| Crystal | Space group | System | Functional | Remark | Result |
|---|---|---|---|---|---|
| Sc12Co6Te | Im-3 | - | r²SCAN | - | G 35 GPa; modulus of elasticity in tension 90 GPa |
| BaHgSe2 | Pmc2_1 | - | an optimally tuned hybrid (PBE-based, with a spin-orbit correction) | - | calculated direct–fundamental bandgap difference (optimally tuned hybrid functional) 0.07 eV |
| SrLu2O4 (strontium lutetium oxide) | Cmcm | - | r²SCAN | - | G 74 GPa; modulus of elasticity in tension 188 GPa |
| MgS2O7 (magnesium disulfate) | P-1 | - | evGW0 | - | calculated band-gap energy 10.62 eV |
| Re3Pd | Pm-3m | - | r²SCAN | - | V/N 14.6 Å3/atom |
| Cs2GeTe4 | Pnma | - | HSE06 | - | calculated minimum direct band gap 1.03 eV |
| Cu3V2O8 (copper(II) orthovanadate) | P-1 | (1-10) surface plane | r²SCAN | - | specific surface energy 0.60 J/m2 |
| VRu15B24 | P3m1 | - | r²SCAN | - | E_form -0.36 eV atom⁻¹ |
| C18F16 | P-1 | - | r2SCAN+rVV10 | - | calculated band-gap energy 2.63 eV |
| L12 Ni3Ge | - | - | PBEsol | - | G 97 GPa; modulus of elasticity in tension 254 GPa |
| MgHgO2 | R-3m | - | r²SCAN | - | V/N 13.3 Å3/atom |
| Y6Bi17FeO36 | P1 | (110) surface | r²SCAN | may be polar | specific surface energy 0.49 J/m2 |